PBEsol gives SnGe₂Si₅ [Pmm2] a V/N of 22.2 Å^3/atom. HSE06 gives Ga4SbP3 [P63mc] a calculated bandgap of 1.28 eV. PBEsol gives CaFe4Sb12 [Im-3] (spins ferromagnetic) a magnetic moment per atom of 0.11 μB per atom. mBEEF predicts that CsGeO6Cl [P312] (+0.8% uniaxial strain along [11-20]) has a calculated bandgap of 2.83 eV.